Within PBEsol ΔSCF on r2SCAN+rVV10 geometries, a surface Zn atom (bonded to 3 O, and to Br of the adsorbate; 1.1 Å below the adsorbate-free surface's top heavy atom; one of 2 alike) beside the adsorbed product of the step O-H* + SnBr4 → O-SnBr3* + HBr on hydroxylated (0001) slab of wurtzite ZnO (bridging OH: 5.6 nm⁻²) (areal coverage of 0.92 per square nanometer) (remark: its lab check passed, but had no case like this; the slab has an unscreened polarization field; the slab's own field lowers the top's lines by roughly 0.2 eV against the substrate's; the product may have lower forms) is found to have a Zn 2p3/2 binding energy shift relative to the substrate peak of 0.34 eV.